{"compound": "α-gallium nitride", "system": "Mg substitutional on Ga, charge 0, spin 1/2, about C1 symmetry, nucleus: Ga with 4 N at 1.90 to 1.96 Å, 1.9 Å from the atom with the most spin, mean of 2 alike", "method": "HSE06", "remark": "may not be the lowest state of this charge; the cell is far too small for this state; the isotropic part lacks core polarization", "isotropic ⁶⁹Ga hyperfine coupling a [MHz]": -30.6, "axial ⁶⁹Ga hyperfine coupling b (A∥ = a + 2b) [MHz]": -0.69}
{"compound": "IGZO", "space_group": "No. 10", "system": "defect pair of interstitial O and a Sn substitutional on Ga, Ga and Zn ordered in rows, charge 0, spin 1/2, about C1 symmetry, nucleus: Ga with 5 O at 1.84 to 2.06 Å, 1.84 Å from the atom with the most spin", "method": "PBEsol on HSE06 geometries", "remark": "this charge is never the stable one; the isotropic part lacks core polarization", "isotropic ⁶⁹Ga hyperfine coupling a [MHz]": -44.5, "axial ⁶⁹Ga hyperfine coupling b (A∥ = a + 2b) [MHz]": 4.69}
{"compound": "beta-gallium oxide", "space_group": "No. 12", "system": "Ga vacancy, charge -1, spin 1, on the Ga site with 4 O at a mean 1.84 Å, about C2h symmetry, nucleus: Ga with 6 O at 1.93 to 2.10 Å, 3.47 Å from the atom with the most spin, mean of 2 alike", "method": "r2SCAN on HSE06 geometries", "remark": "the isotropic part lacks core polarization; in a test radical the isotropic part was over 25% off the all-electron value", "isotropic ⁶⁹Ga hyperfine coupling a [MHz]": -1.77, "axial ⁶⁹Ga hyperfine coupling b (A∥ = a + 2b) [MHz]": 0.21}
{"compound": "zinc-blende GaAs", "space_group": "F-43m", "system": "interstitial H, charge 0, spin 1/2, about C3v symmetry, nucleus: Ga with 4 As at 2.43 to 2.46 Å, 6.8 Å from the atom with the most spin, mean of 3 alike", "method": "PBEsol on HSE06 geometries", "remark": "this charge is never the stable one; the isotropic part lacks core polarization", "isotropic ⁶⁹Ga hyperfine coupling a [MHz]": 72.4, "axial ⁶⁹Ga hyperfine coupling b (A∥ = a + 2b) [MHz]": 1.52}
{"compound": "zinc-blende GaP", "space_group": "F-43m", "system": "vacancy of Ga, charge 0, spin 3/2, about Td symmetry, nucleus: Ga with 4 P at 2.36 to 2.38 Å, 2.36 Å from the atom with the most spin, mean of 12 alike", "method": "PBEsol on HSE06 geometries", "remark": "the isotropic part lacks core polarization", "isotropic ⁶⁹Ga hyperfine coupling a [MHz]": -4.28, "axial ⁶⁹Ga hyperfine coupling b (A∥ = a + 2b) [MHz]": 1.61}
{"compound": "alpha-quartz silica", "system": "defect pair of a N substitutional on O and a Ga substitutional on Si, charge +1, spin 1/2, about C1 symmetry, nucleus: Ga with 3 O at 1.74 to 2.06 Å and 1 N at 1.95 Å, part of the defect, 1.95 Å from the atom with the most spin", "method": "r2SCAN on HSE06 geometries", "remark": "the isotropic part lacks core polarization; in a test radical the isotropic part was over 25% off the all-electron value", "isotropic ⁶⁹Ga hyperfine coupling a [MHz]": -113, "axial ⁶⁹Ga hyperfine coupling b (A∥ = a + 2b) [MHz]": -3.18}